DFT results

compound, space group, case, functional, remark, result
diamond cubic Si, Fd-3m, "C on Si's site next to interstitial Fe, net spin 3 μB at charge +1 and 2 μB at charge 0, in a metastable form at charge +1", r2SCAN + one-dimensional multiphonon theory with HSE06 coupling, "the pair isn't bound at some charges; from an extrapolated curve; other routes probably dominate; such values missed their lab check badly, and real capture can be far faster", "electron trapping cross-section at room temperature, direct multiphonon mechanism, trap charge +1 before capture 1.3e-19 cm²"
Zr adatom on Ag(100), -, -, transition-state theory on RPBE with r2SCAN+rVV10's prefactor, "the same calculation in r2SCAN+rVV10 missed its lab check on barriers; the prefactor is assumed, and may be tenfold off", adatom-surface atom exchange rate per path at 25 °C 4.5e+08 s⁻¹; adatom-surface atom exchange rate per path at 100 °C 2.6e+09 s⁻¹; adatom-surface atom exchange rate per path at 250 °C 2e+10 s⁻¹; adatom-surface atom exchange rate per path at 400 °C 6.2e+10 s⁻¹
zinc-blende GaP, F-43m, "interstitial Al, charge +1, no free-carrier scattering, 1e20 defects/cm³", r2SCAN + T-matrix and Boltzmann transport, this method missed its lab check on dopants that give free carriers; the defect's scattering is probably a little low; may not be converged in the phonon mesh, "kL (T = 300 K, boundary scattering length 20 nm) 5.41 W/m-K; kL (T = 300 K, boundary scattering length 100 nm) 10.1 W/m-K; kL (T = 300 K, boundary scattering length 1000 nm) 17.4 W/m-K"
hydroxylated anatase TiO₂(001) with 4.7 terminal OH/nm², -, "reaction OH* + H2O2 → OOH* + H2O (surface group's replacement), 1.28 nm² simulation cell", transition-state theory on rev-vdW-DF2//r2SCAN+rVV10, not checked against measurements; a higher saddle may lie on the way; the products lie above the transition state, "log k (base 10, s⁻¹) referenced to the adsorbed state, T = 300 °C 7.4; log k (base 10, s⁻¹) referenced to the adsorbed state, T = 400 °C 8.3"
amorphous phase of In-Ga-Zn-O with 4:1:1 cation stoichiometry, -, "O atom (bonded to 2 In and 1 Ga; 2.72 Å from the defect) at interstitial H (charge -1; as H on metal; nearest metals Zn at 1.6 Å, In at 2.4 Å, Ga at 2.9 Å, In at 3.0 Å and In at 3.0 Å)", DFT-r2SCAN, "not checked against measurements; a learned potential made the glass; usually not the lowest form at this charge; without the cell's charged background, about 0.2 eV higher per unit of positive charge; with the core hole its sign may differ", "O 1s XPS binding energy shift (initial-state approximation) referenced to the mean of all O sites in the defect-free film 0.04 eV; initial-state contribution to the O 1s binding energy shift, referenced to the same atom with no defect present -0.05 eV"
"vacant O site with NH introduced, near the interface of amorphous HfO₂ on amorphous InGaZn₄O₇", -, "within non-crystalline InGaZn₄O₇, 0.6 Å from interface no. 1", DFT-HSE06, one site in one model; the passivant doesn't stay bonded at the defect, "net spin polarization N↑ − N↓ in charge state +5 1 Bohr magnetons; Hirshfeld spin on the main spin-bearing atom, N, q = +5 0.51 Bohr magnetons"
aqueous-phase [Hf(C₆H₅O₃)(OH)₃(H₂O)], -, "distorted octahedral, singlet, ligand bound by 1 carbonyl O and 1 phenolic O; ligand, in any protonation state: maltolate", B3LYP-D4/C-PCM with no outer waters, -, phenolic O–Hf bond distance 2.141 angstrom; interatomic distance between Hf and the ligand's carbonyl O 2.257 angstrom; shortest Hf–O(hydroxide) distance 2.013 angstrom; length of the longest hafnium–hydroxide bond 2.026 angstrom; length of the Hf–O(aqua) bond 2.358 angstrom
monoclinic HfO₂, -, "complex formed by a C-on-O substitution and a La-on-Hf substitution, charge +2, spin 1/2, on the O site with 3 Hf at a mean 2.08 Å, about C1 symmetry, nucleus: O with 1 C at 1.40 Å and 3 Hf at 2.22 to 2.39 Å, 1.4 Å from the atom with the most spin", PBEsol on HSE06 geometries, -, isotropic hyperfine interaction with the oxygen-17 nucleus -9.71 MHz; anisotropic ¹⁷O hyperfine coupling constant b (A∥ = a + 2b) -18.0 MHz; quadrupolar coupling constant χ of oxygen-17 -6.27 MHz; ∫(ρ↑ − ρ↓) dV over the atom's Voronoi cell 0.107 electrons